Computed values

We ran mBEEF on K2Zn2ScInCl12 (C2, No. 5) and found that its theoretical band gap is 4.56 eV.

When a gallium-on-zinc substitution (Ga(Zn)) in Au3Zn (P-6m2, No. 187) (1 out of 9) is calculated with r²SCAN, the lattice constant a is 2.960 Å, the lattice constant c is 8.881 Å, the mean distance from the doped site to its 12 nearest neighbours is 2.827 Å and the change in volume per atom is 0.152 %.

We ran SevenNet-0 (machine-learned potential) on ordered CaHf0.5Zr1.5Ir2 (C222, No. 21) and found that its volume is 22.6 Å³ per atom.

When BaScAu(100) (P4/nmm, No. 129) (film 12.0 angstroms in thickness) is calculated with r²SCAN, the surface energy is 0.74 J/m².

We ran r²SCAN on HfGe2Si3N8 (R-3m, No. 166) and found that its lattice constant a is 5.727 Å and its lattice constant c is 14.31 Å.

We ran r²SCAN on a neutral tin-site vacancy (V(Sn)) (next to 2 Se and 4 Te) in Sn2Ge5Se3Te4 (P1, No. 1) (supercell size: 28 atoms) and found that its mean outward shift of the defect site's first shell of neighbours is 0.003 Å and its largest shift of a host atom is 0.587 Å.

When Sc2BiSbO8 (Cmmm, No. 65) is calculated with PBEsol, the bulk modulus is 171 GPa.

When BaSrCdAs2(100) (Cmc2_1, No. 36) (film 6.7 angstroms in thickness) is calculated with HSEsol, the ionization potential is 4.00 eV.

When an arsenic-on-sulfur substitution (As(S)) (next to 1 Mo and 2 Nb) in Nb2MoVS8 (Pmm2, No. 25) (dopant: As, 12.5%) is calculated with rVV10, the density of states within about 0.4 eV of the Fermi level is 0.554 states/eV per atom, the spin polarisation near the Fermi level is -12.70 %, the net spin moment of the cell is 1.651 μB and the largest spin moment on one atom is 0.943 μB.

We ran r²SCAN on Y4CuIn(001) (P2_1/m, No. 11) (film 8.4 angstroms in thickness) and found that its work function is 3.72 eV.

We ran HSE06 on rhombohedral perovskite lanthanum cobaltite and found that its theoretical band gap is 2.63 eV. In experiments on it, the band gap is 0.8 eV (perovskite, approximate value).

We ran HSE06 on In substituting for Ag in BaLa3Ag4 (P4/mmm) (1 in 16) and found that its density of states within about 0.4 eV of the Fermi level is 0.713 states/eV per atom.